{"compound": "GeSiO3", "system": "isolated sheet", "method": "rVV10", "IP [eV]": 6.00}
{"compound": "2H-tungsten telluride", "system": "isolated sheet, 4 monolayers", "method": "HSE06@PBE", "remark": "doubtful: the step to a band edge, which was taken from another method's bands, may not hold here", "IP [eV]": 4.71}
{"compound": "InGaAlAs3", "space_group": "P3m1", "system": "(11-20) surface, 8.3 Å film", "method": "HSE06@PBE", "IP [eV]": 5.47}
{"compound": "Bi4S3Se3", "space_group": "C2/m, monoclinic", "system": "isolated sheet, 2 monolayers", "method": "PBE0@PBE", "IP [eV]": 6.37}